## HgCoC4N4Se4 (P1), O substituting for N, 1 in 8
r²SCAN results
net spin magnetization integrated over the cell: 5 μ_B
maximum atom-resolved spin moment: 2.469 μ_B

## MnPd2O6 (P-31m, trigonal)
rev-vdW-DF2 results
second-order elastic constant C44: 14.25 GPa
maximum atom-resolved spin moment: 2.709 μ_B
Hill-averaged Poisson ratio: 0.237

## Ti5Ge3N (P63/mcm, hexagonal), O_i⁰ center, 36-atom supercell
vdW-DF3-opt1 results
DOS near EF (about ±0.4 eV): 0.530 states/eV per atom

## Sr6Sb3O2 (I4/mmm, tetragonal), (101) facet, 14.6 Å thick
r²SCAN results
workfunction: 3.1 eV

## Sr2PtZn (P21/m, monoclinic), (100) facet, 5.8 Å thick
N12 results
DOS near EF (about ±0.2 eV): 0.581 states/eV per atom

## Ca2Pd2Bi (P4/mbm, tetragonal), (100) facet, 3.9 Å thick
GGA-PBEsol results
workfunction: 2.9 eV

## Ti3WAl2 (P4/mmm, tetragonal)
HSE results
DOS near EF (about ±0.4 eV): 0.431 states/eV per atom

## Li5CuO4, (100)-oriented film, film thickness ~10 Å, plane indexed on the ordered lattice, K replacing the outermost Li atoms
r²SCAN results
ionisation energy: 1.2 eV

## HfSnO4 (I-4m2, tetragonal), Vac_Sn⁰ center, 30-atom simulation cell, with respect to the elemental phases
BEEF-vdW results
formation energy E_f: 11.0 eV

## PdNi5Te8 (F-43m, cubic)
GGA-PBEsol results
atomic volume: 22 A^3/atom

## LuScB2O6 (R-3, rhombohedral), Vac_Sc⁰ center, 40-atom simulation cell, with respect to the elemental phases
r²SCAN+D3(BJ) results
remark: doubtful: it includes the strain energy of another functional's geometry
formation energy E_f: 15.5 eV

## MnRh2Ga (Fm-3m, cubic), (110) facet, 10.6 Å thick
LDA results
remark: doubtful: it includes the strain energy of another functional's geometry
surface energy: 2.5 J/m²

## LuSc3H4O4Se4 (Cm, monoclinic)
BEEF-vdW results
remark: doubtful: it includes the strain energy of another functional's geometry
enthalpy of formation: -1.8 eV atom⁻¹

## LaZn4 (Cmcm, orthorhombic), (110) facet, 10.6 Å thick
r²SCAN results
theoretical E_gap: 0.0 eV

## 15R-ZnS, (11-20) facet, 3.8 Å thick
r²SCAN results
mean nearest-neighbour distance: 2.242 angstrom
slab thickness between the outermost nuclei: 2.209 angstrom
shortest interatomic contact: 2.240 angstrom

## Sr3Li2AuSn3 (R32, rhombohedral)
HSE results
enthalpy of formation: -0.6 eV atom⁻¹